Calculated properties

CaPd6Al12 in R-3m was studied in DFT-r2SCAN, where its unsigned quadrupole coupling constant (QCC) of Pd equals 34.1 MHz and its frequency of the uppermost Pd NQR line equals 9.37 MHz.
Within DFT-r2SCAN, La3NiAu3 in Imm2 is found to have a N(E_F) with SOC of 0.71 per eV per atom.